| Crystal | Space group | Theory | Result |
|---|---|---|---|
| La10Si8N3 | P-62m | r2SCAN | Bader volume averaged over La sites 22.9 Å^3; Bader volume averaged over Si sites 28.2 Å^3; Bader volume averaged over N sites 16.2 Å^3 |
| Ag5 As1 O6 | C2/m | r2SCAN | Bader volume averaged over Ag sites 16.4 Å^3; Bader volume averaged over As sites 6.1 Å^3; Bader volume averaged over O sites 10.7 Å^3 |
| Cr1 Mg6 O8 | Fm-3m | r²SCAN+U | Bader volume averaged over Mg sites 4.5 Å^3; Bader volume averaged over Cr sites 6.5 Å^3; Bader volume averaged over O sites 14.2 Å^3 |
| Al2 C1 N1 O1 Sc1 | R-3m | r2SCAN | Bader volume averaged over Sc sites 8.6 Å^3; Bader volume averaged over Al sites 4.0 Å^3; Bader volume averaged over C sites 18.5 Å^3; Bader volume averaged over O sites 13.6 Å^3; Bader volume averaged over N sites 18.1 Å^3 |
| LaIrCd | Cmcm | r2SCAN | Bader volume averaged over La sites 21.3 Å^3; Bader volume averaged over Ir sites 24.4 Å^3; Bader volume averaged over Cd sites 26.6 Å^3 |
| Cu2 Mg3 | P4/mbm | r2SCAN | Bader volume averaged over Mg sites 7.4 Å^3; Bader volume averaged over Cu sites 31.1 Å^3 |
| Au1 Ga1 Ti1 | F-43m | r2SCAN | Bader volume averaged over Ti sites 11.1 Å^3; Bader volume averaged over Au sites 27.1 Å^3; Bader volume averaged over Ga sites 17.1 Å^3 |
| K2 O8 P2 U1 | P-3 | r²SCAN+U | Bader volume averaged over K sites 20.4 Å^3; Bader volume averaged over U sites 17.4 Å^3; Bader volume averaged over P sites 2.8 Å^3; Bader volume averaged over O sites 17.5 Å^3 |
| Ca7 H12 I2 | P-6 | r2SCAN | Bader volume averaged over Ca sites 13.6 Å^3; Bader volume averaged over H sites 11.6 Å^3; Bader volume averaged over I sites 36.5 Å^3 |
| Y5Ir2Ag | I4/mcm | r2SCAN | Bader volume averaged over Y sites 18.7 Å^3; Bader volume averaged over Ir sites 33.8 Å^3; Bader volume averaged over Ag sites 38.9 Å^3 |
| Ru3 Sb2 Zr2 | R3m | r2SCAN | Bader volume averaged over Zr sites 13.7 Å^3; Bader volume averaged over Ru sites 19.1 Å^3; Bader volume averaged over Sb sites 22.0 Å^3 |
| NaTbGeO4 | Pnma | r2SCAN | Bader volume averaged over Na sites 8.4 Å^3; Bader volume averaged over Tb sites 14.5 Å^3; Bader volume averaged over Ge sites 8.0 Å^3; Bader volume averaged over O sites 16.7 Å^3 |
| Am1 O6 Ru1 Sr2 | P21/c | r2SCAN | Bader volume averaged over Sr sites 16.4 Å^3; Bader volume averaged over Am sites 15.6 Å^3; Bader volume averaged over Ru sites 10.5 Å^3; Bader volume averaged over O sites 13.3 Å^3 |
| SrMgPt2Zn | I-4m2 | r2SCAN | Bader volume averaged over Sr sites 18.2 Å^3; Bader volume averaged over Mg sites 6.2 Å^3; Bader volume averaged over Pt sites 30.9 Å^3; Bader volume averaged over Zn sites 16.3 Å^3 |
| Sc3RhPt3 | R-3 | r2SCAN | Bader volume averaged over Sc sites 9.9 Å^3; Bader volume averaged over Rh sites 19.8 Å^3; Bader volume averaged over Pt sites 23.5 Å^3 |
| Bi1 Fe6 Y12 | Im-3 | r2SCAN | Bader volume averaged over Y sites 21.2 Å^3; Bader volume averaged over Fe sites 28.3 Å^3; Bader volume averaged over Bi sites 48.4 Å^3 |
| CaSn2O4 | Imma | r2SCAN | Bader volume averaged over Ca sites 12.2 Å^3; Bader volume averaged over Sn sites 17.0 Å^3; Bader volume averaged over O sites 15.3 Å^3 |
| Ca2LaUO6 | Pc | r²SCAN+U | Bader volume averaged over Ca sites 12.1 Å^3; Bader volume averaged over La sites 18.8 Å^3; Bader volume averaged over U sites 15.1 Å^3; Bader volume averaged over O sites 15.2 Å^3 |
| VRuRhAl | F-43m | r2SCAN | Bader volume averaged over V sites 9.2 Å^3; Bader volume averaged over Ru sites 19.6 Å^3; Bader volume averaged over Rh sites 19.4 Å^3; Bader volume averaged over Al sites 5.3 Å^3 |
| La6 S2 Se3 Sn1 | C2/m | r²SCAN+rVV10 | Bader volume averaged over La sites 23.6 Å^3; Bader volume averaged over Sn sites 39.9 Å^3; Bader volume averaged over Se sites 33.5 Å^3; Bader volume averaged over S sites 29.6 Å^3 |
| Bi1 Se1 Y3 | Pnma | r²SCAN+rVV10 | Bader volume averaged over Y sites 20.6 Å^3; Bader volume averaged over Bi sites 44.3 Å^3; Bader volume averaged over Se sites 30.8 Å^3 |
| Cs3 Se6 Sr2 U1 | C2/m | r²SCAN+rVV10 | Bader volume averaged over Cs sites 38.8 Å^3; Bader volume averaged over Sr sites 19.9 Å^3; Bader volume averaged over U sites 20.0 Å^3; Bader volume averaged over Se sites 40.2 Å^3 |
| Bi3 Eu5 | P63/mcm | r²SCAN+rVV10 | Bader volume averaged over Eu sites 26.1 Å^3; Bader volume averaged over Bi sites 48.4 Å^3 |
| Ag1 Na1 Po1 | P4/nmm | r²SCAN+rVV10 | Bader volume averaged over Na sites 10.2 Å^3; Bader volume averaged over Ag sites 22.6 Å^3; Bader volume averaged over Po sites 47.3 Å^3 |